First-principles data

crystal & system & theory & SCPH lowest static phonon frequency of the superlattice at 1200 K with an interatomic potential corrected to the r2SCAN level [cm^-1] & lowest static phonon frequency among unit-cell-doubling modes at 1200 K from SCPH using an r²SCAN-corrected interatomic potential [cm^-1] & lowest static optical phonon frequency at Γ (SCPH, r²SCAN-corrected potential, 1200 K) [cm^-1] & anharmonicity measure σ including zero-point motion at 1200 K from SCPH with an r2SCAN-corrected potential & equilibrium volume at 1200 K (SCPH, r2SCAN-corrected MLIP) [A^3/atom] & F_vib(1200 K, SCPH, r2SCAN-corrected MLIP) [meV atom⁻¹] \\
\hline
C15 CaPt2 & temperature: 1200 & self-consistent phonons (a learned potential corrected by r2SCAN, on DFT's structure as the potential relaxed it when warm) & 41 & 46 & 70 & 0.37 & 19.35 & -593.8 \\